{"formula": "chalcopyrite BeSiN₂(110)", "case": "slab thickness = 8.6 Å", "xc": "DFT (PBE)", "surface energy [J/m2]": 2.41}
{"formula": "B2 LaHg(110)", "case": "slab thickness = 11.1 Å", "xc": "r2SCAN meta-GGA", "remark": "doubtful: it includes the strain energy of another functional's geometry", "surface energy [J/m2]": 0.76}
{"formula": "ordered Sc₀.₇₅Al₀.₂₅N(010)", "sg": "C2/m", "case": "slab thickness = 4.6 Å", "xc": "DFT (PBEsol)", "surface energy [J/m2]": 3.06}
{"formula": "K₅Sr₂Bi₃(100)", "sg": "I4/mmm", "case": "slab thickness = 11.5 Å", "xc": "DFT (PBEsol)", "surface energy [J/m2]": 0.33}
{"formula": "Mn₂CoNi(110)", "sg": "P4/mmm", "case": "slab thickness = 8.1 Å", "xc": "BLYP", "remark": "doubtful: it includes the strain energy of another functional's geometry", "surface energy [J/m2]": 1.79}
{"formula": "AlN", "sg": "Fm-3m", "case": "(001) surface, 4.0 Å film", "xc": "r2SCAN meta-GGA", "surface energy [J/m2]": 1.54}
{"formula": "InGaAlAs₃(010)", "sg": "Imm2", "case": "slab thickness = 6.2 Å", "xc": "DFT (PBE)", "remark": "doubtful: it includes the strain energy of another functional's geometry", "surface energy [J/m2]": 0.60}
{"formula": "tetragonal LaOCl(101)", "sg": "P4/nmm", "case": "slab thickness = 14.2 Å", "xc": "r2SCAN meta-GGA", "surface energy [J/m2]": 0.98}